crystal; symmetry; case; method; remark; result; measured
LiNbSO; P222₁, No. 17; -; SevenNet-l3i5 (machine-learned potential); doubtful: it relaxed to a cell whose proportions differ from the given one's by over 8%; cell volume per atom 15.7 A^3/atom; -
MnCo; Pm-3m; -; GGA-PBEsol; -; cell volume per atom 11.1 A^3/atom; -
WCo₂Ni₂Si₇; R3m, No. 160; -0.5% isotropic strain within the (0001) plane; SevenNet-l3i5 (machine-learned potential); -; cell volume per atom 13.3 A^3/atom; -
ordered In₀.₃₇₅Al₀.₆₂₅Sb; Cm, No. 8; -; GGA-PBEsol; -; avg. NN distance at the Sb site (4 neighbors) 2.724 Å; -
ordered BaZr₀.₅Ti₀.₅O₃; P4mm, No. 99; +3% isotropic strain within the (110) plane; GGA-PBE; doubtful; E(ε) − E(0) 17.68 meV atom⁻¹; -
Ga₇As₂Sb₅; R3m, No. 160; -; PET-MAD-S 1.6 (machine-learned potential); -; "single-crystal elastic constant C44 29.89 GPa; Hill-averaged Poisson ratio 0.244; empirically predicted hardness H_V 4.936 GPa; longitudinal wave speed c_L in a polycrystal 4.212 km s⁻¹; polycrystalline transverse sound velocity 2.450 km s⁻¹; Debye temperature (elastic) 269.2 K"; -
SnSi5C4Ge2; P3m1; -2.4% uniaxial strain along [1-100]; GFN1-xTB (tight binding); -; calculated energy gap 0.00 eV; -
GaBi (gallium bismuthide); R3̄m, No. 166; -; LDA; -; E_f 0.18 eV atom⁻¹; -
alpha-GeTe; R3m; +2% biaxial strain in the (0001) plane, other dimensions held; GGA-PBE; without LO-TO splitting; highest Γ-point phonon frequency 138 1/cm; unstrained GeTe (rhombohedral, R3m): highest zone-centre phonon 122 cm⁻¹ (A1 mode, Raman)
BAlP2; P-4m2; +4.5% shear strain between [110] and [001]; PBE+rVV10L; -; calculated energy gap 0.43 eV; -
Al₃AsSb₂; P3m1, No. 156; -3% isotropic strain within the (101̄0) plane; GGA-PBEsol; without LO-TO splitting; highest Γ-point phonon frequency 371 1/cm; -
Tl₂BC₂; I4/mmm, No. 139; -; GGA-PBE; -; E_f 1.16 eV atom⁻¹; -
Ga5SbP4As2; Cm; -; PET-OMat-S (machine-learned potential); -; lowest optical phonon frequency at Γ (imaginary shown as negative) 38.19 1/cm; -
BiVBr6; -; sheet; GGA-PBE; -; largest local spin magnetic moment μ_spin 1.931 μB; -
CoGa2O4; Fd-3m; -; GGA-PBEsol; not the ground state; magnetization M 0.43 μB per atom; -
B₆P (boron subphosphide); R3̄m, No. 166; -1% isotropic strain within the (101̄0) plane; GGA-PBEsol; without LO-TO splitting; highest Γ-point phonon frequency 1082 1/cm; -
MoCo₂Al; P4/mmm, No. 123; constrained to the TiCo₂Al lattice; LDA; -; magnetization M 0.47 μB per atom; -
Al2SeS; R3m; -; PBE+D3(BJ); -; bulk elastic modulus 33 GPa; -
Ga₃AsSb₂; I4̄m2, No. 119; uniaxially strained by +1.2% along [001]; GGA-PBEsol; -; cell volume per atom 26.7 A^3/atom; -
wurtzite zinc sulfide; P6₃mc, No. 186; wurtzite input cell; PET-OMat-S (machine-learned potential); -; E_f -0.82 eV atom⁻¹; ZnS (F-43m): formation enthalpy -205.98 kJ/mol (298 K, more stable of two crystalline forms)
Sr₂TiRuO₆; I4/m, No. 87; -; r2SCAN+rVV10; -; "density of states within about 0.2 eV of the Fermi energy 0.217 states/eV per atom; spin polarisation near the Fermi level -100 %; largest local spin magnetic moment μ_spin 1.464 μB"; -
ordered ScIn₀.₅Ga₀.₅O₃; Cm, No. 8; uniaxially strained by -1.5% along [010]; GGA-PBE; -; "directionally averaged hole effective mass (harmonic mean) 2.388 m_0; E(ε) − E(0) 0.677 meV atom⁻¹; uniaxial stress (tension positive) -1.551 GPa"; -
Hf₂CoCu; P4/mmm, No. 123; -; AM05; -; "density of states within about 0.2 eV of the Fermi energy 0.818 states/eV per atom; Fermi-surface average of v_F 3.887 10⁵ m/s"; -
Na2SrPbS4; I-42m; on the lattice of Na2SrGeS4; HSE06@PBE; -; calculated energy gap 2.77 eV; -